r2SCAN+U predicts that alpha-Mg2V2O7 has a modulus of rigidity (G) of 57 GPa and a Young's modulus E of 143 GPa.